Simulation summary

Cd1 Hg1 S2 in P-6m2 by rVV10 => energy of formation -0.24 eV/atom
Co2 Mo1 Sb4 V1 in P-6m2 by PW91 => energy of formation 0.16 eV/atom
Ca3 F8 Zn1 in Cmmm, -3.6% (100) biaxial strain, out-of-plane dimension fixed by PBE => computed smallest direct gap 5.768 eV
HfZrS4 in P-3m1, at 1 GPa by GW (G0W0 from PBE) => computed band gap 1.40 eV